* La2RhAl4Ge2 (I4/mmm): r2SCAN+SOC density of states within about 0.2 eV of the Fermi level 0.422 states/eV per atom
* CaMg2Cu4 (I4/mmm), (100) surface, 13.1 Å film: SG4 density of states within about 0.2 eV of the Fermi level 0.438 states/eV per atom
* W3MoCr2(101) surface (P4/mmm, #123), t_film = 8.7 Å: r2SCAN+rVV10 density of states within about 0.2 eV of the Fermi level 0.891 states/eV per atom
* AuCuSn3(110) surface (P-1, #2), t_film = 7.6 Å: HSE06 density of states within about 0.2 eV of the Fermi level 0.295 states/eV per atom
* Ba2ZnAl2(010) surface (Immm, #71), t_film = 6.8 Å: EV93 (remark: doubtful) density of states within about 0.2 eV of the Fermi level 0.927 states/eV per atom
* Hf5RuRh4, (110)-oriented film, ca. 9 Å thick, outermost rhodium exchanged for cobalt: PBEsol density of states within about 0.2 eV of the Fermi level 0.636 states/eV per atom
* ScZr5Ru4(110) surface (P4/mmm, #123), t_film = 9.2 Å: SG4 density of states within about 0.2 eV of the Fermi level 0.925 states/eV per atom
* BaAuNiSn2 (P4/nmm), (100) surface, 4.7 Å film: r2SCAN+rVV10 (remark: doubtful) density of states within about 0.2 eV of the Fermi level 0.401 states/eV per atom
* La2SnSe5, (100)-oriented film, film thickness ~12 Å, plane indexed on the ordered lattice: PBEsol density of states within about 0.2 eV of the Fermi level 0.133 states/eV per atom
* Ni2Cu7(10-10) surface (P-31m, #162), t_film = 7.5 Å: HSE06 density of states within about 0.2 eV of the Fermi level 0.318 states/eV per atom
* HfZrNbS6 (P312): vdW-DF-cx density of states within about 0.2 eV of the Fermi level 0.484 states/eV per atom
* NbO (Pm-3m): PBEsol density of states within about 0.2 eV of the Fermi level 0.370 states/eV per atom
* NiBi(100) surface (Cmcm, #63), t_film = 7.4 Å: r2SCAN density of states within about 0.2 eV of the Fermi level 0.749 states/eV per atom
* Sr2PdZn (R3m), (11-20) surface, 8.8 Å film: r2SCAN+SOC density of states within about 0.2 eV of the Fermi level 0.533 states/eV per atom
* BaAg2Al, (11-20)-oriented film, ≈11-Å-thick layer with the outermost Ag substituted by Au, indices in the ordered crystal's lattice basis: BLYP density of states within about 0.2 eV of the Fermi level 0.709 states/eV per atom
* TiTaGe(001) surface (I4/mmm, #139), t_film = 21.2 Å: PBEsol density of states within about 0.2 eV of the Fermi level 0.690 states/eV per atom
* FeCoPt4Ni4 (P4mm, #99): HISS density of states within about 0.2 eV of the Fermi level 0.333 states/eV per atom, spin polarisation near the Fermi level -39.00 %, largest spin moment on one atom 3.443 μB
* MgIn8 (I4/mmm): HSE06 (remark: doubtful) density of states within about 0.2 eV of the Fermi level 0.357 states/eV per atom
* Sc2PdGa3(10-10) surface (P63/mmc, #194), t_film = 13.7 Å: LDA density of states within about 0.2 eV of the Fermi level 0.850 states/eV per atom
* FeIr5 (Cm, #8): PBEsol density of states within about 0.2 eV of the Fermi level 1.111 states/eV per atom, spin polarisation near the Fermi level 12.56 %, shear modulus (Hill average) 159.2 GPa, Young's modulus (Hill average) 412.8 GPa, largest spin moment on one atom 2.467 μB, Poisson's ratio (Hill average) 0.296
* IrRh (Pmmn), (001) surface, 10.8 Å film: HSE06 density of states within about 0.2 eV of the Fermi level 0.970 states/eV per atom
* Sc2BiS(11-20) surface (R-3m, #166), t_film = 3.8 Å: HISS density of states within about 0.2 eV of the Fermi level 0.416 states/eV per atom
* Y2Pt2Sn(100) surface (P4/mbm, #127), t_film = 3.8 Å: r2SCAN (remark: doubtful) density of states within about 0.2 eV of the Fermi level 0.492 states/eV per atom
* Pt3Ni7 (C2/m): PBEsol density of states within about 0.2 eV of the Fermi level 1.571 states/eV per atom, spin polarisation near the Fermi level -61.77 %, shear modulus (Hill average) 102.5 GPa, Young's modulus (Hill average) 269.4 GPa, largest spin moment on one atom 0.701 μB, Poisson's ratio (Hill average) 0.315
* VRh (Cmmm, #65): r2SCAN+SOC density of states within about 0.2 eV of the Fermi level 0.589 states/eV per atom, mean Fermi velocity 3.119 10⁵ m/s
* TiAu2Al (Fm-3m), (110) surface, 6.8 Å film: r2SCAN density of states within about 0.2 eV of the Fermi level 0.896 states/eV per atom
* Ta3Ag2, (110) film, about 7 Å thick: PBEsol density of states within about 0.2 eV of the Fermi level 0.705 states/eV per atom
* Ca6O5F (C2/m), (010) surface, 5.1 Å film: HSE06 density of states within about 0.2 eV of the Fermi level 0.241 states/eV per atom
* Hf2CuGa (Fm-3m, #225): mBEEF density of states within about 0.2 eV of the Fermi level 0.324 states/eV per atom, mean Fermi velocity 3.527 10⁵ m/s
* MoCr(110) surface (Pm-3m, #221), t_film = 12.7 Å: vdW-DF-cx density of states within about 0.2 eV of the Fermi level 0.914 states/eV per atom
* Ti3Mo (Imma), (110) surface, 4.5 Å film: r2SCAN density of states within about 0.2 eV of the Fermi level 1.297 states/eV per atom
* TiV2Cr(110) surface (P4/mmm, #123), t_film = 8.3 Å: r2SCAN density of states within about 0.2 eV of the Fermi level 1.034 states/eV per atom